DFT results

- monoclinic CuGa₃O₆ (P2₁/m, #11): r2SCAN meta-GGA ΔEf -1.68 eV atom⁻¹
- monoclinic BaCoInO₄ (C2/c, #15): r2SCAN+U atomic volume 14.2 Å³ per atom
- rhombohedral Fe(OH)₃·H₂O (R3, #146): r2SCAN+U+rVV10 atomic volume 8.3 Å³ per atom
- Bi2AsS2 (C2/m): r2SCAN+D4 modulus of rigidity (G) 22 GPa, E-modulus 54 GPa
- orthorhombic YScAl₂O₆ (Pmn2₁, #31): r2SCAN meta-GGA fully quasi-harmonic mean linear thermal expansivity at room temperature computed with r2SCAN 7.4 ppm/K, r²SCAN fraction of the positive part of CTE(300 K) compensated by modes with γi < 0 0.00 %
- monoclinic Sr₃O₂(SO₄) (P2₁/c, #14): r2SCAN meta-GGA magnetic moment per atom 0.00 μ_B/atom
- orthorhombic Al₂VO₄ (Imma, #74): r2SCAN+U ΔEf -2.99 eV atom⁻¹
- triclinic Cu₇Ge₈Sb₅S₂₄(11̄1) slab (P1, #1): r2SCAN+rVV10 (remark: may be polar) specific surface energy 0.47 J/m²
- orthorhombic Cs₃InBi₂ (Ibam, #72): r2SCAN+rVV10 atomic volume 48.2 Å³ per atom
- tetragonal MgRu₂O₆(110) slab (P4₂/mnm, #136): r2SCAN meta-GGA work function Φ 6.61 eV
- tetragonal CrTeAt (I4₁md, #109): r2SCAN+rVV10 atomic volume 30.7 Å³ per atom
- orthorhombic Sr₅GeSb₂ (Pnma, #62): r2SCAN+rVV10 modulus of rigidity (G) 21 GPa, E-modulus 52 GPa
- cubic Laves phase NbCo₂: r2SCAN meta-GGA crystallographic density Dx 8.99 g/cm^3, energy relative to competing phases 15 meV per atom, cohesion energy 5.36 eV atom⁻¹, N(EF) 0.69 per eV per atom
- rhombohedral CuGa (R3̄m, #166): the learned potential PET-MAD, at its own relaxed structure and not DFT's mean atomic volume of the MLFF-optimized structure 14.73 Å³ per atom, formation energy ΔEf with structures relaxed and evaluated by a machine-learned interatomic potential -0.072 eV atom⁻¹, ΔE_MLIP vs. competing phases (all phases MLIP-relaxed) 45 meV per atom
- orthorhombic SrAgAl (Pmma, #51): r2SCAN meta-GGA atomic volume 25.3 Å³ per atom
- Mo2Re2H3 (P3m1): r2SCAN meta-GGA crystallographic density Dx 13.82 g/cm^3, energy relative to competing phases 96 meV per atom, cohesion energy 4.68 eV atom⁻¹, N(EF) 0.41 per eV per atom